Calculated properties

formula & system & method & remark & reaction enthalpy at 298 K [eV] \\
\hline
reaction Ru(C2H5)Cp(CO)2(g) + 6 H2(g) + NH3(g) → Ru(s) + HCN(g) + 2 CO(g) + 6 CH4(g) & - & ωB97M(2) with measured sublimation enthalpies & the same calculation in ωB97M-V missed its lab check & -2.66 \\
reaction Ir(C2H4)2Cp(g) + 1/2 H2(g) → Ir(s) + CpH(g) + 2 C2H4(g) & - & ωB97M-V with measured sublimation enthalpies & this method missed its lab check & 0.06 \\
reaction 1/2 Al(CH3)3(g) + 1/2 [RhCl3]2(g) → Rh(s) + 1/2 AlCl3(g) + 3/2 CH3Cl(g) & - & CCSD(T) with measured sublimation enthalpies & - & -3.61 \\
reaction MoOF4(g) + 2/9 (CH3)3CNH2(g) → Mo(s) + 7/9 CF2O(g) + 1/9 CO2(g) + 1/9 N2(g) + 22/9 HF(g) & - & CCSD(T) with measured sublimation enthalpies & - & 1.39 \\
reaction Ti(CH3)2Cp2(g) + Si2H6(g) → TiSi2(s) + 2 CpH(g) + C2H4(g) + 3 H2(g) & - & ωB97M(2) with measured sublimation enthalpies and rev-vdW-DF2's formation energy of the solid & the same calculation in ωB97M-V missed its lab check & 0.55 \\
reaction NbCl5(g) + 2 SiCl4(g) + 13/2 H2(g) → NbSi2(s) + 13 HCl(g) & - & CCSD(T) with measured sublimation enthalpies and rev-vdW-DF2's formation energy of the solid & - & 6.51 \\
the reaction Ni(CH2CHCH2)2(g) + 2 SiH3N(CH3)2(g) → NiSi2(s) + 2 CH3NCH2(g) + 3 C2H2(g) + 6 H2(g) & - & ωB97M-V with measured sublimation enthalpies and rev-vdW-DF2's formation energy of the solid & this method missed its lab check & 6.27 \\
reaction 2 Ru(tmm)(CO)3(g) + 3 SiH4(g) → Ru2Si3(s) + 4 C2H2(g) + 6 CO(g) + 8 H2(g) & tmm: trimethylenemethane & ωB97M-V with measured sublimation enthalpies and rev-vdW-DF2's formation energy of the solid & this method missed its lab check & 6.56 \\
reaction WOCl4(g) + 5 SiH2I2(g) → WSi2(s) + 2 SiCl2(g) + SiO(g) + 10 HI(g) & - & ωB97M(2) with measured sublimation enthalpies and rev-vdW-DF2's formation energy of the solid & the same calculation in ωB97M-V missed its lab check & 7.34 \\
reaction MoF$_5$(g) + 13/4 SiH$_3$Cl(g) → MoSi$_2$(s) + 5/4 SiF$_4$(g) + 13/4 H$_2$(g) + 13/4 HCl(g) & - & ωB97M-V with measured sublimation enthalpies and rev-vdW-DF2's formation energy of the solid & this method missed its lab check & -6.59 \\
the reaction Ti(N(CH3)2)4(g) + 2 Al(CH3)2Cl(g) → TiAl(s) + Al(CH3)Cl2(g) + 1/2 HN(CH3)2(g) + 7/2 CH3NCH2(g) + 3 CH4(g) & - & CCSD(T) with measured sublimation enthalpies and rev-vdW-DF2's formation energy of the solid & - & 3.05 \\
the reaction 3 Al(CH3)3(g) + TiI4(g) → Al3Ti(s) + 5/2 C2H6(g) + 4 CH3I(g) & - & CCSD(T) with measured sublimation enthalpies and rev-vdW-DF2's formation energy of the solid & - & 1.49 \\
reaction RuCp2(g) + 1/2 Si2H6(g) → RuSi(s) + 2 CpH(g) + 1/2 H2(g) & - & ωB97M-V with measured sublimation enthalpies and rev-vdW-DF2's formation energy of the solid & this method missed its lab check & -1.33 \\
reaction 2 Co(iPr-amd)2(g) + 9 Al(CH3)3(g) + 3/2 H2(g) → Co2Al9(s) + 10 CH3CHCH2(g) + 8 HCN(g) + 21 CH4(g) & iPr-amd: N,N'-diisopropylacetamidinate & ωB97M-V with measured sublimation enthalpies and rev-vdW-DF2's formation energy of the solid & this method missed its lab check & 2.62 \\